{"compound": "K adsorbed on free-standing monolayer 1T-PtSe₂", "method": "HSE06", "remark": "such sites, shapes and spins missed their lab check", "spin magnetic moment per supercell, charge state +1 [μ_B]": 0.0, "nearest-neighbor K–Se distance in charge state +1 [Å]": 3.40, "out-of-plane height of K above the monolayer's outer atomic plane in the +1 charge state [Å]": 2.65, "Bader net charge on potassium in charge state +1 [e]": 0.91, "spin magnetic moment per supercell, charge state 0 [μ_B]": 1, "nearest-neighbor K–Se distance in charge state 0 [Å]": 3.28}
{"compound": "O vacancy near the (11̄00)-oriented 4H-SiC/SiO₂ interface", "system": "4.6 Å into the amorphous SiO2 from interface 2, at a site bonded to 2 Si", "method": "HSE06", "remark": "one site in one model", "total spin magnetisation in charge state -1 [μ_B]": 1, "closest Si–Si distance across the vacancy at charge -1 [Å]": 3.70, "largest atomic Hirshfeld spin population, on Si, charge state -1 [μ_B]": 0.40}
{"compound": "vanadium on W's site in free-standing monolayer WSe2 (2H) under 2% biaxial compression", "method": "HSE06", "remark": "such sites, shapes and spins missed their lab check", "spin magnetic moment per supercell, charge state -1 [μ_B]": 0.0, "nearest-neighbor V–Se distance in charge state -1 [Å]": 2.45, "Bader net charge on vanadium in charge state -1 [e]": 1.28}
{"compound": "H adsorbed on free-standing monolayer 1T-ZrSe₂", "method": "HSE06", "remark": "a carrier spreads over the cell; such sites, shapes and spins missed their lab check", "spin magnetic moment per supercell, charge state 0 [μ_B]": 1, "nearest-neighbor H–Se distance in charge state 0 [Å]": 1.46, "out-of-plane height of H above the monolayer's outer atomic plane in the 0 charge state [Å]": 1.34, "Bader net charge on hydrogen in charge state 0 [e]": -0.01}